Computed values

compound, symmetry, case, method, remark, γ_surf [J m⁻²]
tetragonal SnGeO₄(1 1 0) surface, I4₁md, 9.2 Å film, r2SCAN+D3(BJ), -, 1.39
B1 NpTe(1 1 0) surface, -, 6.5 Å film, r2SCAN+SOC, doubtful: it includes the strain energy of another functional's geometry, 0.59
MgCuP, P63mc, "(10-10) surface, 10.2 Å film", HSE06 hybrid DFT, doubtful: it includes the strain energy of another functional's geometry, 0.95
cubic MoPd₁₂(0 0 1) surface, Im3̄, 3.7 Å film, DFT (PBEsol), -, 2.05
orthorhombic Mg₂CdS₂Se(1 0 0) surface, Cmc2₁, 6.2 Å film, MACE-MPA-0+D3(BJ) (machine-learned potential), -, 0.72
cubic MgZrIrAl(1 1 0) surface, F4̄3m, 9.0 Å film, DFT (PBEsol), -, 1.69
hexagonal IrB(112̄0) surface, P6̄m2, 13.6 Å film, SevenNet-0 (machine-learned potential), -, 1.37
monoclinic Sr₃Cd₂P₄(0 1 0) surface, C2/m, 8.6 Å film, DFT (PBEsol), -, 0.86
tetragonal SrMg₂Sn₂(1 0 0) surface, P4/nmm, 4.7 Å film, r2SCAN meta-GGA, -, 0.62
orthorhombic Al₂PAs(1 0 0) surface, Pca2₁, 10.2 Å film, sX-LDA, doubtful: it includes the strain energy of another functional's geometry, 0.78
orthorhombic Sr₂MgSb₂(1 0 0) surface, Cmc2₁, 7.1 Å film, SevenNet-0 (machine-learned potential), -, 0.56
tetragonal HfZrNb₂Sn₂(1 0 0) surface, I4mm, 6.0 Å film, DFT (PBEsol), -, 2.11